Calculated properties

At the r2SCAN+rVV10 level, RbNaCd2Cl6 in C2/c shows a mean Bader basin volume (Rb) of 27.8 Å³, a mean Bader basin volume (Na) of 9.4 Å³, a mean Bader basin volume (Cd) of 20.3 Å³ and a mean Bader basin volume (Cl) of 36.3 Å³.
At the DFT (r2SCAN) level, BiRhDy in No. 189 shows a mean Bader basin volume (Dy) of 16.9 Å³, a mean Bader basin volume (Rh) of 23.1 Å³ and a mean Bader basin volume (Bi) of 26.2 Å³.
According to DFT (r2SCAN), Y2MnPt4Al3 in P-4m2 has a mean Bader basin volume (Y) of 15.4 Å³, a mean Bader basin volume (Mn) of 12.8 Å³, a mean Bader basin volume (Pt) of 29.4 Å³ and a mean Bader basin volume (Al) of 7.0 Å³.
According to DFT (r2SCAN), Ca7HfN6 in Ibam has a mean Bader basin volume (Ca) of 13.9 Å³, a mean Bader basin volume (Hf) of 13.1 Å³ and a mean Bader basin volume (N) of 21.6 Å³.
At the DFT (r2SCAN) level, Na4Ge2S5 in No. 2 shows a mean Bader basin volume (Na) of 9.7 Å³, a mean Bader basin volume (Ge) of 14.8 Å³ and a mean Bader basin volume (S) of 35.1 Å³.
At the DFT (r2SCAN) level, Fe5Mn2Cr in No. 139 shows a mean Bader basin volume (Cr) of 11.7 Å³, a mean Bader basin volume (Mn) of 11.8 Å³ and a mean Bader basin volume (Fe) of 12.7 Å³.
According to r2SCAN+rVV10, C3H14FGe2InN2O7 in No. 2 has a mean Bader basin volume (N) of 13.4 Å³, a mean Bader basin volume (H) of 4.2 Å³, a mean Bader basin volume (In) of 11.9 Å³, a mean Bader basin volume (Ge) of 8.0 Å³, a mean Bader basin volume (C) of 8.0 Å³ and a mean Bader basin volume (O) of 17.2 Å³.
According to r2SCAN+rVV10, La2GeAt2 in No. 166 has a mean Bader basin volume (La) of 24.6 Å³, a mean Bader basin volume (Ge) of 38.7 Å³ and a mean Bader basin volume (At) of 53.0 Å³.
According to r2SCAN+U, NpCaRbCl6 in No. 163 has a mean Bader basin volume (Rb) of 30.0 Å³, a mean Bader basin volume (Ca) of 13.2 Å³, a mean Bader basin volume (Np) of 21.5 Å³ and a mean Bader basin volume (Cl) of 37.4 Å³.
At the DFT (r2SCAN) level, RhCoV2 in No. 123 shows a mean Bader basin volume (V) of 10.0 Å³, a mean Bader basin volume (Co) of 13.8 Å³ and a mean Bader basin volume (Rh) of 16.8 Å³.
At the DFT (r2SCAN) level, Ac2BaH8 in No. 71 shows a mean Bader basin volume (Ba) of 25.6 Å³, a mean Bader basin volume (Ac) of 24.0 Å³ and a mean Bader basin volume (H) of 10.5 Å³.
According to r2SCAN+U, Ca(VO)2(PO4)2·4H2O in No. 1 has a mean Bader basin volume (Ca) of 12.1 Å³, a mean Bader basin volume (V) of 7.4 Å³, a mean Bader basin volume (H) of 1.7 Å³, a mean Bader basin volume (P) of 2.7 Å³ and a mean Bader basin volume (O) of 14.8 Å³.
At the r2SCAN+rVV10 level, C6H5BF2O2 in No. 14 shows a mean Bader basin volume (C) of 10.2 Å³, a mean Bader basin volume (H) of 4.1 Å³, a mean Bader basin volume (B) of 2.1 Å³, a mean Bader basin volume (O) of 18.9 Å³ and a mean Bader basin volume (F) of 14.8 Å³.
According to DFT (r2SCAN), Mg3ZrIr4 in P4/mmm has a mean Bader basin volume (Mg) of 4.9 Å³, a mean Bader basin volume (Zr) of 11.7 Å³ and a mean Bader basin volume (Ir) of 24.4 Å³.
At the DFT (r2SCAN) level, Zn2Au2Mg3P4 in No. 164 shows a mean Bader basin volume (Mg) of 6.4 Å³, a mean Bader basin volume (Au) of 25.1 Å³, a mean Bader basin volume (Zn) of 14.1 Å³ and a mean Bader basin volume (P) of 25.4 Å³.
At the DFT (r2SCAN) level, SrCu2AlS4 in I-42m shows a mean Bader basin volume (Sr) of 17.8 Å³, a mean Bader basin volume (Cu) of 14.6 Å³, a mean Bader basin volume (Al) of 5.0 Å³ and a mean Bader basin volume (S) of 26.4 Å³.